Simulation summary

YAuH2F2 [#160] | PBE+D3(BJ) | volume 15.4 Å³ per atom
Ti3MoN2 [#21] | DFT (PBE) | density of states within about 0.4 eV of the Fermi level 0.683 states/eV per atom | energy relative to the Imm2 order 7.223 meV/atom
cubic Ba2BiTaO6 [Fm-3m], -1.5% uniaxial strain along [001] | PET-MAD-S 1.6+D3(BJ) (machine-learned potential) | energy relative to the unstrained cell 3.043 meV/atom | uniaxial stress, positive in tension -4.207 GPa
beta-indium monoselenide, initial structure: P63/mmc | PBE+D3(BJ) | lattice constant a 4.032 Å | lattice constant c 16.77 Å | density 5.453 g/cm³ | mean distance to the nearest neighbour 2.660 Å | shortest distance from In to another atom 2.660 Å; vs expt.: a = 4, c = 16.62 Å (β, exfoliated flakes, X-ray diffraction), density = 5.55 g/cm³ (hexagonal)